[ωB97M-V/SMD//B3LYP-D4] third intermediate in the aqueous oxidation of the Al-P bond of Al(OH)2(H2O)-PH2 (a cluster model of AlP) by H2O2, 3 further explicit waters, etchant at 1 mol/L, multistep oxidation; at this point: with the bond whole and a new group other than water on the metal: Al-P Wiberg bond order (bond to the leaving group) = 0.34, intrinsic atomic orbital charge on the central Al = 1.40 e, intrinsic atomic orbital charge on the leaving P = 0.18 e